Computed values

Formula	Space group	Case	Theory	Remark	Result
single gas-phase pair of neutral Al and Xe atoms	-	lowest state found, E(AB) − E(A) − E(B)	scalar-relativistic r2SCAN	not checked against measurements	interatomic potential at 2 Å 4.743 eV; interatomic potential at 2.2 Å 2.429 eV; interatomic potential at 2.4 Å 1.238 eV; interatomic potential at 2.6 Å 0.616 eV; interatomic potential at 2.8 Å 0.290 eV; interatomic potential at 3 Å 0.120 eV
m-HfO2	-	fluorine at the oxygen position next to a hydrogen interstitial defect (F_{O}–H_{i}), charge -1, spin 1/2, on the O site with 3 Hf at a mean 2.08 Å, about C1 symmetry, nucleus: Hf with 7 O at 2.07 to 2.30 Å, 3.25 Å from the atom with the most spin	DD-PBE0 on HSE06 geometries	this charge is never the stable one	N↑ − N↓ in the atom's Voronoi cell 0.203 electrons
Cl_Si in NiSi2(111) (Si-terminated, top-plane site)	-	relaxed Cl position: off-site	rev-vdW-DF2	metastable, as the impurity lies lower away from the site	Cl z-coordinate relative to the top atoms of the clean slab (positive towards vacuum) 0.88 angstrom; off-center displacement of Cl 1.06 angstrom; d_min(Cl–Ni) 2.46 angstrom; d_min(Cl–Si) 2.90 angstrom; Bader effective charge of Cl -0.51 e; largest host-lattice atomic displacement u_max 0.16 angstrom
tausonite (SrTiO3)	-	boron at the strontium position (B_{Sr})	HSE06 + a hydrogenic model with r2SCAN's band mass	the host's gap is unsure; this method missed its lab check	(+/0) CTL above the VBM 3.33 eV; (+/0) CTL below the CBM 0.00 eV
gaseous Hf(SH)	-	name: (sulfanyl)hafnium	ωB97X-D3(BJ)	the neutral has a lower form	ω_harm (mode 1 of 3, numbered by increasing wavenumber) 339 cm⁻¹; ω_harm (mode 2 of 3, numbered by increasing wavenumber) 436 cm⁻¹; ω_harm (mode 3 of 3, numbered by increasing wavenumber) 2649 cm⁻¹
reaction Ni(iPr-dad)* → Ni* + iPr-dad* on Ni(111)	-	iPr-dad: 1,4-diisopropyl-1,4-diazabutadiene	harmonic transition-state theory on r2SCAN+rVV10//rev-vdW-DF2	the same calculation in rev-vdW-DF2 missed its lab check on barriers	log10(k_f/s⁻¹) at 200 °C 6.0; log10(k_f/s⁻¹) at 300 °C 7.1; log10(k_f/s⁻¹) at 400 °C 8.0; log10(k_rev/s⁻¹) at 300 °C, per site at unit coverages 9.3
β-Si3N4	P63/m	As on N's site, charge -3, spin 1/2, on the N site with 3 Si at a mean 1.74 Å, about C1 symmetry, nucleus: Si with 3 N at 1.86 to 1.88 Å, 2.67 Å from the atom with the most spin	HSE06	this charge is never the stable one	N↑ − N↓ in the atom's Voronoi cell 0.114 electrons; integrated s spin density inside the atomic PAW sphere -0.003 electrons; local p-channel spin population (PAW-sphere projection) 0.026 electrons; integrated d spin density inside the atomic PAW sphere 0.019 electrons
monoclinic (P21/c) ZrO2 with Se on 6.25% of the anion sites	-	relaxed lattice, Zr32O60Se4 simulation cell	r2SCAN+rVV10	-	lattice parameter β of the monoclinic cell 98.8 °; cell volume normalised by the number of cation sites 36.12 Å³